Compound, Symmetry, Theory, Volume [Å³/atom]
monoclinic MoSnS4, "Cm, No. 8", r²SCAN+D3(BJ), 20.1